Calculated properties

B2GP-PLYP-D3(BJ)//ωB97X-D3(BJ) predicts that the gas-phase ion-pair formation e⁻ + Ru(chd)(CO) → Ru(chd)⁻ + CO⁺ + e⁻ (chd: 1,3-cyclohexadiene) (remark: not checked against measurements) has an E$_{th}$ (thermochemical, 0 K) of 16.16 eV.
r2SCAN-D4//ωB97X-D3(BJ) gives the gas-phase dissociative electron attachment e⁻ + AlH2(OEt) → AlH(OEt)⁻ + H (remark: not checked against measurements) an E$_{th}$ (thermochemical, 0 K) of 2.40 eV.
ωB97M-V//ωB97X-D3(BJ) predicts that the gas-phase dissociative ionization e⁻ + ZnFBr → ZnF + Br⁺ + 2 e⁻ (remark: not checked against measurements) has an E$_{th}$ (thermochemical, 0 K) of 15.50 eV.
ωB97M-V//ωB97X-D3(BJ) gives the gas-phase dissociative ionization e⁻ + GeCl2(SMe2) → GeCl(SMe2) + Cl⁺ + 2 e⁻ (remark: not checked against measurements) an E$_{th}$ (thermochemical, 0 K) of 17.04 eV.
CCSD(T)//ωB97X-D3(BJ) predicts that the gas-phase dissociative ionization e⁻ + WO2Me2 → W(O)Me2⁺ + O + 2 e⁻ (remark: not checked against measurements; some of this molecule's thresholds have a large triples correction) has an E$_{th}$ (thermochemical, 0 K) of 15.10 eV.
CCSD(T)//ωB97X-D3(BJ) predicts that O⁻ production by DEA to gas-phase CF$_3$NO with CF$_3$N as the neutral fragment (parent molecule: trifluoronitrosomethane) (remark: not checked against measurements) has an E$_{th}$ (thermochemical, 0 K) of 3.62 eV.
ωB97M-V//ωB97X-D3(BJ) gives the gas-phase ion-pair formation e⁻ + SnCl2(NMe2)2 → SnCl(NMe2)2⁺ + Cl⁻ + e⁻ (remark: not checked against measurements; a ground state's spin is unsure) an E$_{th}$ (thermochemical, 0 K) of 7.09 eV.
CCSD(T)//ωB97X-D3(BJ) predicts that O⁻ production by DEA to gas-phase BOBr with BBr as the neutral fragment (remark: not checked against measurements) has an E$_{th}$ (thermochemical, 0 K) of 6.79 eV.
ωB97M-V//ωB97X-D3(BJ) predicts that electron-impact cracking of Hf(GeH$_3$)Cl$_3$ gas to Hf(GeH$_3$)Cl$_2$⁺ + Cl + 2e⁻ (remark: not checked against measurements) has an E$_{th}$ (thermochemical, 0 K) of 12.79 eV.
CCSD(T)//ωB97X-D3(BJ) gives dissociative electron ionisation of an isolated SiF$_2$ molecule giving neutral SiF, F⁺ and 2 outgoing electrons (remark: not checked against measurements) an E$_{th}$ (thermochemical, 0 K) of 23.95 eV.
PBE0-D3(BJ)//ωB97X-D3(BJ) gives the reaction PH(NH$_2$)(g) + e⁻ → PH⁺(g) + NH$_2$(g) + 2e⁻ (remark: not checked against measurements; a structure keeps a stray imaginary mode) an E$_{th}$ (thermochemical, 0 K) of 13.54 eV.
ωB97M-V//ωB97X-D3(BJ) gives the gas-phase dissociative electron attachment e⁻ + RhCp(C2H4)2 → Rh(C2H4)2⁻ + Cp (remark: not checked against measurements) an E$_{th}$ (thermochemical, 0 K) of 2.43 eV.